Within r²SCAN+SOC, Ag substituting for Rh in BaRh2In9 (P6/mmm) (1 in 4) is found to have a density of states within about 0.4 eV of the Fermi level of 0.352 states/eV per atom.
Within rev-vdW-DF2, tungsten-site lead (Pb_W) in tungsten digermanide (I4/mmm) (Pb doping level: 20%) is found to have a density of states within about 0.4 eV of the Fermi level of 0.403 states/eV per atom.
A neutral In-on-Yb antisite in YbCu4In (F-43m) (24-atom cell) was studied in DFT-PBEsol (remark: doubtful: the average over energy may be far from the value at the Fermi level itself, and can even change the other way), where its density of states within about 0.4 eV of the Fermi level equals 1.675 states/eV per atom.
Ca5Si2Bi (Fmmm) was studied in hybrid DFT (HSE06), where its density of states within about 0.4 eV of the Fermi level equals 0.247 states/eV per atom.
Within DFT-PBEsol, a neutral Y-on-Cu antisite in CaYCu2Ge2 (P-3m1) (24-atom cell) is found to have a density of states within about 0.4 eV of the Fermi level of 0.362 states/eV per atom.
A neutral vacancy on the platinum sublattice (V_Pt) (10-fold site) in Pt5SnSb (P4/mmm) (28-atom supercell) was studied in BEEF-vdW, where its density of states within about 0.4 eV of the Fermi level equals 0.390 states/eV per atom.
Within DFT-PBEsol, titanium-site hafnium (Hf_Ti) (11-fold site) in TiMnGe (Ima2) (sublattice concentration 1/12) is found to have a density of states within about 0.4 eV of the Fermi level of 0.754 states/eV per atom, a spin polarisation near the Fermi level of -32.77 %, a net spin moment of the cell of 14.53 μB and a largest spin moment on one atom of 2.013 μB.
Within optB88-vdW, Bi substituting for Y in Y2HfN3 (I4/mmm) (1 in 10) is found to have a density of states within about 0.4 eV of the Fermi level of 0.182 states/eV per atom.
Pd2AgAuSb8 (I4/mmm) was studied in DFT-PBEsol, where its density of states within about 0.4 eV of the Fermi level equals 0.400 states/eV per atom, its highest zone-centre vibration of the computed cell equals 148.1 cm⁻¹ and its energy of mixing from PdAuSb4 and PdAgSb4 in the P4/mmm structure equals 0.552 meV/atom.
Vanadium-site zirconium (Zr_V) in VMo4 (R-3m) (sublattice concentration 1/7) was studied in hybrid DFT (HSE06), where its density of states within about 0.4 eV of the Fermi level equals 0.407 states/eV per atom.
Within DFT (r2SCAN), neutral antisite tantalum on the niobium sublattice (Ta_Nb) in Ta4Nb2C3 (P31m) (27-atom supercell) is found to have a density of states within about 0.4 eV of the Fermi level of 0.261 states/eV per atom.
Niobium-site iron (Fe_Nb) in NbMoSe2Te2 (P-6m2) (sublattice concentration 1/4) was studied in rev-vdW-DF2, where its density of states within about 0.4 eV of the Fermi level equals 0.441 states/eV per atom.
Within DFT-PBEsol, a neutral Ge vacancy (site 1 of 2) in BaLaRu2Ge2 (P4mm) (24-atom cell) (remark: doubtful: the average over energy may be far from the value at the Fermi level itself, and can even change the other way) is found to have a density of states within about 0.4 eV of the Fermi level of 0.675 states/eV per atom.
Mn substituting for Al (next to 6 Al and 6 Co) in Co2Al5 (P63/mmc) (1 in 20) was studied in DFT (LDA), where its density of states within about 0.4 eV of the Fermi level equals 0.358 states/eV per atom, its spin polarisation near the Fermi level equals 3.00 %, its net spin moment of the cell equals 3.135 μB and its largest spin moment on one atom equals 2.458 μB.
Cobalt-site aluminum (Al_Co) (next to 9 Co and 3 Pd) in CoPd (P-6m2) (Al doping level: 25%) was studied in v2-sregTM, where its density of states within about 0.4 eV of the Fermi level equals 0.877 states/eV per atom, its spin polarisation near the Fermi level equals -55.63 %, its net spin moment of the cell equals 6.31 μB and its largest spin moment on one atom equals 2.087 μB.
Within r²SCAN+rVV10, a neutral Se-on-Ag antisite (site 3 of 3) in Ag5SnSe6 (C2/m) (36-atom cell) is found to have a density of states within about 0.4 eV of the Fermi level of 0.391 states/eV per atom.
Within DFT (LDA), lithium-site sodium (Na_Li) in Li2MgIn (Fm-3m) (sublattice concentration 1/16) is found to have a density of states within about 0.4 eV of the Fermi level of 0.293 states/eV per atom.
Aluminum-site lead (Pb_Al) in BaMgPdAl (R3m) (sublattice concentration 1/8) was studied in hybrid DFT (HSE06), where its density of states within about 0.4 eV of the Fermi level equals 0.557 states/eV per atom.
Iridium-site vanadium in Nb3Ir (Pm-3n) (sublattice concentration 1/8) was studied in DFT (r2SCAN), where its density of states within about 0.4 eV of the Fermi level equals 0.694 states/eV per atom.
Within WC, SnGe8C (Cm) is found to have a density of states within about 0.4 eV of the Fermi level of 0.124 states/eV per atom.
Within vdW-DF-cx, the neutral oxygen interstitial (O_i) in Ru3IrCu2Al6 (P4/mmm) (48-atom supercell) is found to have a density of states within about 0.4 eV of the Fermi level of 0.477 states/eV per atom.
Iron-site gallium (Ga_Fe) in Cu3FeSe4 (P-43m) (sublattice concentration 1/4) was studied in DFT-PBEsol, where its density of states within about 0.4 eV of the Fermi level equals 0.476 states/eV per atom, its spin polarisation near the Fermi level equals 42.53 %, its net spin moment of the cell equals 7.015 μB and its largest spin moment on one atom equals 2.404 μB.
Within HSE06+D3(BJ), molybdenum-site antimony (Sb_Mo) (next to 4 S and 2 Se) in MoVS3Se (P1) (sublattice concentration 1/4) is found to have a density of states within about 0.4 eV of the Fermi level of 0.290 states/eV per atom.
Within r²SCAN+SOC, Y7Au2Te2 (Imm2) is found to have a density of states within about 0.4 eV of the Fermi level of 0.835 states/eV per atom.